First-principles data

Compound & System & Theory & Remark & Result \\
\hline
SiHF2* → SiF2* + H* on the Si/Ti-terminated C54-TiSi2(131) surface (lattice parameters a < b < c) & - & rev-vdW-DF2 & not checked against measurements & reaction energy for separately adsorbed reactants and products 0.14 eV \\
reaction 5 Ni(tmeda)Cl2(g) + 3 AlI3(g) → Ni5Al3(s) + 4 tmeda(g) + 2 C2H2(g) + 2 HCN(g) + 9/2 I2(g) + 10 HCl(g) & tmeda: tetramethylethylenediamine & CCSD(T) with measured sublimation enthalpies and rev-vdW-DF2's formation energy of the solid & - & ΔH_298K for the reaction 19.98 eV \\